HSE06 run on HfO2 (Pca21), C on O's site next to Ta on Hf's site, charge 0, spin 1/2, on the O site with 3 Hf at a mean 2.10 Å, about C1 symmetry, nucleus: Ta with 1 C at 1.96 Å and 6 O at 2.04 to 2.25 Å, part of the defect, 1.96 Å from the atom with the most spin (remark: this charge is never the stable one; the electron may be partly the host's own) finished: Voronoi spin population of the atom = 0.076 electrons, Ns↑ − Ns↓ in the atom's PAW sphere = 0.002 electrons, integrated p spin density inside the atomic PAW sphere = 0.001 electrons, d-orbital spin population in the atom's PAW sphere = 0.074 electrons, f-electron spin density integrated over the atomic PAW sphere = 0.007 electrons
PBEsol + Kubo-Greenwood run on RuAl (Pm-3m), random substitution of aluminum by germanium, 50% of Al sites, equivalent to 25.0 per 100 total lattice sites, no thermal vibrations, isotropic average (remark: the extrapolation to zero broadening is over 20% unsure) finished: ρ0 = 8.2 uOhm cm, residual electrical resistivity normalized by defect concentration = 0.33 μΩ cm per % of sites
HSE06 run on zinc-blende SiGe (F-43m), Co on Si's site, an ordered alloy, charge 0, spin 1/2, about C3v symmetry, nucleus: Ge with 4 Si at 2.39 to 2.40 Å, 6.05 Å from the atom with the most spin, mean of 3 alike (remark: may be spin-contaminated) finished: Voronoi spin population of the atom = 0.009 electrons, Ns↑ − Ns↓ in the atom's PAW sphere = 0.001 electrons, integrated p spin density inside the atomic PAW sphere = 0.004 electrons
rev-vdW-DF2 run on Al(C2H5)3 on Al3Ta(110) with Al termination and an Cl precoverage of 7.2 per nm², supercell area of 1.4 nm² (remark: this method missed its lab check on clean surfaces; the surface itself rearranges; the layer rearranges into a lower form than its reference; an adsorbed state may be short-lived; it may split as it lands; may include a further rebuilding of the surface; it binds differently on the clean surface) finished: ΔE_ads relative to the clean surface (positive = weaker adsorption) = 0.59 eV
HISS run on As dangling bond (backed by one As, one Ga and one In) with added SH near the interface of Al2O3 on As-terminated In0.5Ga0.5As(001), interface 1 (Al2O3 on the upper As-terminated In0.5Ga0.5As(001) face), 0.9 Å into the In0.5Ga0.5As (remark: one site in one model; the carrier is trapped on other atoms nearby; the site was built around H, so may be tight; a lower structure may be missing; the passivant also bonds to other atoms; not checked against measurements) finished: SH binding energy (positive = bound) vs. the free radical, charge state 0 before and after = 2.24 eV, E_bind (> 0 for bound) with respect to free SH•, EF at VBM(In0.5Ga0.5As) = 2.24 eV
rev-vdW-DF2 with HSE06 band edges run on InAl3As4 (P-43m), Y on the In site, chemically ordered alloy, elemental reservoirs (Δμi = 0 for all species) (remark: not checked against measurements) finished: defect formation enthalpy with the Fermi energy at midgap = -0.69 eV, favored charge state for the Fermi level at the gap center = 0.00 e
r²SCAN run on monoclinic ZrO2 (P21/c), Ta on Zr's site next to a vacancy of Zr, charge -3 (remark: such values missed their lab check) finished: initial-state chemical shift of the oxygen 1s binding energy for one atom 1.3 Å from the centre of the defect, referenced to the perfect lattice = -0.58 eV, initial-state chemical shift of the oxygen 1s binding energy for one atom 1.4 Å from the centre of the defect, referenced to the perfect lattice = -0.37 eV, initial-state chemical shift of the oxygen 1s binding energy for one atom 2.5 Å from the centre of the defect, referenced to the perfect lattice = -0.05 eV, initial-state chemical shift of the oxygen 1s binding energy for one atom 2.6 Å from the centre of the defect, referenced to the perfect lattice = -1.21 eV, initial-state chemical shift of the oxygen 1s binding energy for one atom 2.7 Å from the centre of the defect, referenced to the perfect lattice = -0.39 eV, initial-state chemical shift of the oxygen 1s binding energy for one atom 2.8 Å from the centre of the defect, referenced to the perfect lattice = -0.92 eV
PBEsol run on (101)-oriented alpha-cristobalite SiO2 with 4.9 Q3 Si-OH surface sites per nm², band of the O-H stretch of hydrogen-bonded OH bonded to Si (the lower in wavenumber of 2 such; one mode per cell) at the reacting site before the step Sn-O-H* + HfCl4 → Sn-O-HfCl3* + HCl (earlier: SnCl4 binds at O-H and loses Cl as HCl, then H2O replaces the grafted group's Cl with OH, releasing HCl (three times)), 1.6 nm² surface cell finished: bond length averaged over the stretching bonds = 1.004 angstrom
B2GP-PLYP-D3(BJ)//ωB97X-D3(BJ) run on gas-phase dissociative electron attachment e⁻ + MnCp(CO)(N2) → MnCp(N2)⁻ (as loosely held pieces) + CO (remark: not checked against measurements; a ground state's spin is unsure; spin-contaminated) finished: thermodynamic energy threshold E_thr at 0 K = -0.08 eV
DD-r2SCAN + one-dimensional multiphonon theory with HSE06 coupling run on InGaZnO4 (P2/m), Sn on Ga's site next to interstitial F, with its cations ordered, net spin 1 μB at charge +1 and 0 μB at charge 0 (remark: one vibration describes it poorly; other routes probably dominate; such values missed their lab check badly, and real capture can be far faster) finished: direct multiphonon-emission cross section for conduction-band electron capture at room temperature, q = +1 = 1.1e-16 cm²
collision theory for hard spheres 5 Å across run on metathesis reaction WH2Cl4 + AlH3 → WH3Cl3 + AlH2Cl in the gas phase (remark: not checked against measurements; no saddle was found, and the real rate may be far lower) finished: upper-bound log₁₀[k∞(100 °C)/(cm³ molec⁻¹ s⁻¹)] = -9.4, upper-bound log₁₀[k∞(200 °C)/(cm³ molec⁻¹ s⁻¹)] = -9.3, upper-bound log₁₀[k∞(300 °C)/(cm³ molec⁻¹ s⁻¹)] = -9.3, upper-bound log₁₀[k∞(400 °C)/(cm³ molec⁻¹ s⁻¹)] = -9.2
r²SCAN run on cobalt interstitial in amorphous Ge2As3Se5, charge state q = +1, lowest-energy site per supercell, averaged over supercells (remark: a learned potential made the glass; the guest binds to a flaw of the glass in some cells) finished: QTAIM charge of Co = 0.54 e, net spin magnetization = 2 μB
PBEsol on rescaled r2SCAN geometries run on Cu (Fm-3m), (100) cleavage through a layer of substitutional Ir on Cu sites, Γ_Ir = 3.92 nm⁻² (1 per 4 primitive 2D cells), cell charge q = 0, cleaved between atomic planes spaced by 1.79 Å (remark: not checked against measurements) finished: change in the work of rigid separation from the pure host value, per iridium atom = 0.66 eV, ideal cleavage strength (rigid separation, estimated at the opening where the r2SCAN stress peaks) = 28.4 GPa, relative change in cohesive strength vs. the pure crystal (estimated at the r2SCAN peak-stress separation) = 14.0 %
PBEsol run on lattice diffusion of Ru in fcc Ir (remark: the same calculation in r2SCAN missed its lab check; not relaxed in its magnetic state) finished: energy difference between the substitutional Ru–vacancy pair on Ir sites and the most stable state of Ru there = 1.90 eV
PBEsol run on Au grain-boundary diffusion in fcc Rh along the Σ5 (310)[001] symmetric tilt boundary (remark: the same calculation in r2SCAN missed its lab check; may depend on the cell's width) finished: activation energy Q for diffusion parallel to [001], incl. any defect formation = 2.01 eV, activation energy Q for diffusion parallel to [1-30], incl. any defect formation = 2.22 eV, minimum activation energy over directions, referenced to bulk diffusion = -1.80 eV, difference between grain-boundary and bulk activation energies plus segregation energy (lowest-barrier direction) = -2.44 eV
PBEsol on rescaled r2SCAN geometries run on IrAl (Pm-3m), Ar trapped at a vacancy of Ir (remark: not checked against measurements; the real crystal is probably full of vacancies, unlike this ideal one; the small cell strains the interstitial, raising its energy) finished: log10 of the vacancy-to-host-atom ratio at which half of the argon is trapped at 100 °C = -92.1, log10 of the vacancy-to-host-atom ratio at which half of the argon is trapped at 400 °C = -51.0, log10 of the vacancy-to-host-atom ratio at which half of the argon is trapped at 800 °C = -31.9
harmonic transition-state theory on optB88-vdW//rev-vdW-DF2 run on HCOOH* → CHOH* + O* on Cp-precovered Ru(0001) (1.9 Cp/nm²), supercell area of 1.59 nm² (remark: the same calculation in rev-vdW-DF2 missed its lab check on clean surfaces' barriers; an adsorbed state may be short-lived) finished: base-10 logarithm of the per-site reverse rate constant in s⁻¹ at 300 °C and unit coverages = 1.9
HSE06+rVV10 on r2SCAN+rVV10 geometries run on one Nb atom on free-standing monolayer 1H-MoSe2 with a vacancy of one Mo and all its six Se neighbours, where it lands, in a periodic sheet of 74 atoms finished: HOMO energy referenced to vacuum at the atom-bearing face = -5.63 eV, energy of the lowest unoccupied state referenced to the atom-side vacuum level = -5.19 eV
rev-vdW-DF2 run on SiHCl2 adsorbed on Ru/Si-terminated CsCl-type RuSi(110) precovered with 16.5 Ru per nm², supercell area of 0.97 nm² (remark: the surface itself rearranges; the program warned about an electronic state; an adsorbed state may be short-lived) finished: sum of net atomic Bader charges over the adsorbate = 0.02 e, work function shift upon adsorption = -0.36 eV, highest harmonic wavenumber of the adsorbate = 2121 1/cm
a mean-field microkinetic model on rev-vdW-DF2 (worse than guessing on published processes) run on thermal ALD of MoSi2 on Mo/Si-terminated tetragonal MoSi2(110) from MoI4, then Si2Cl6, then H2, doses: 10 Pa for 2 s then 100 Pa for 10 s then 100 Pa for 10 s, with 5 s purges (remark: this model missed its lab check; growth from the precursor alone may be false; some by-products' volatility is assumed; self-limited growth) finished: net Mo GPC at 300 °C = 2.3 atoms/nm², net Si GPC at 300 °C = 4.5 atoms/nm²
rev-vdW-DF2//r2SCAN+rVV10 run on bare NiO(100), etch step CCl4(g) → CCl3 (on 2 Ni) + Cl (on 1 Ni), where the CCl3 is held only through its Cl, with no bond from its C to the surface (CCl4 breaking its C-Cl bond), 1.38 nm² cell (remark: not checked against measurements; a spin crossing wasn't calculated; its electronic state is in doubt; no Hubbard U) finished: E(TS) − E(adsorbed state) = 0.27 eV, saddle-point energy relative to the separated reactants = -0.42 eV, transition-state energy relative to the final state, ETS − EFS = 0.10 eV, effective activation energy Ea,eff (largest uphill climb from any state to a later one) = 0.27 eV
PBEsol run on polar orthorhombic (Pca21) HfO2 with La on 3.12% of the cation sites and H on 1.56% of the anion sites, stress-free, one quasi-random Hf31LaO63H cell (remark: not checked against measurements) finished: average ion-clamped dielectric constant ε∞ = 5.14
DD-r2SCAN run on hexagonal La2O3 (P-3m1), C on O's site, net spin 0 μB at charge +4 and 1 μB at charge +3, in a metastable form at charge +4 (remark: one charge is never the lowest (negative U); such barriers missed their lab check, and real ones can be far lower) finished: Eb (Marcus), electron capture, q = +4 = 0.48 eV
HSE06 run on Mg3CdTe4 (P-43m), Ba on the Cd site, alloy with an ordered atomic arrangement (remark: this charge state isn't settled) finished: minimum Ba–Te interatomic distance in charge state 0 = 3.24 angstrom, barium displacement from the lattice site in the 0 charge state = 0.04 angstrom